{"compound": "NpGa₃", "space_group": "P4/mmm", "system": "under uniaxial strain of +2.25% in the [110] direction, other dimensions fixed", "method": "PBEsol+SOC", "remark": "not the ground state", "calculated bandgap energy [eV]": 0.00}
{"compound": "LaCo", "space_group": "P6₃/mmc", "method": "optB88-vdW", "calculated bandgap energy [eV]": 0.00}
{"compound": "CuNbO₃", "space_group": "C2/m", "method": "RS-DDH", "calculated bandgap energy [eV]": 2.26, "measured": "band gap = 2.0 eV (monoclinic)"}
{"compound": "Pb3SeTe2", "space_group": "Immm", "method": "GW (G0W0@r2SCAN)", "calculated bandgap energy [eV]": 1.00}
{"compound": "Ru₃CoCu₆Al₂", "space_group": "Cm", "system": "under uniaxial strain of +4.5% in the [010] direction, other dimensions fixed", "method": "DFT-r2SCAN", "calculated bandgap energy [eV]": 0.00}
{"compound": "NbReSTe3", "space_group": "P3m1", "method": "optB88-vdW", "calculated bandgap energy [eV]": 0.00}
{"compound": "HfPdNi₂Si₄", "space_group": "Pm", "system": "uniaxial [001] strain of -1.2%", "method": "mBEEF", "calculated bandgap energy [eV]": 0.00}
{"compound": "Hf₃Ti₅Zn₂", "space_group": "Amm2", "method": "rMS-RPBEl", "calculated bandgap energy [eV]": 0.00}
{"compound": "VMoP2", "space_group": "P63/mmc", "method": "DFT-HSE06", "calculated bandgap energy [eV]": 0.00}
{"compound": "Ca₃Ag₂Sn₂As₄", "space_group": "P-3m1", "system": "in the unit cell of Ca₃Ag₂Sn₂P₄", "method": "DFT-HSE06", "calculated bandgap energy [eV]": 0.00}
{"compound": "ScGa₃Al₃N₇", "space_group": "Cm", "system": "under uniaxial strain of -4.5% in the [010] direction, other dimensions fixed", "method": "DFT-PBEsol", "calculated bandgap energy [eV]": 2.71}
{"compound": "K₂AlInSb₂", "space_group": "Cm", "method": "DFT (LDA)", "calculated bandgap energy [eV]": 0.37}
{"compound": "C₉H₁₁ClN₂O", "space_group": "P-1", "system": "external pressure of 0.5 GPa", "method": "r2SCAN+D3(BJ)", "calculated bandgap energy [eV]": 2.93}
{"compound": "FeAlSn", "space_group": "I4mm", "system": "biaxially strained by +2.25% in the (001) plane", "method": "PBEsol+DMFT", "calculated bandgap energy [eV]": 0.00}
{"compound": "ZrSe₃", "space_group": "P2₁/m", "system": "uniaxial [001] strain of +1.6%", "method": "HSE06+D3", "calculated bandgap energy [eV]": 1.16, "measured": "unstrained ZrSe3 (ZrSe3 type, P21/m): optical gap = 1.25 eV"}
{"compound": "RbAuF₆", "space_group": "R-3", "method": "DD-RSH-CAM", "calculated bandgap energy [eV]": 8.58}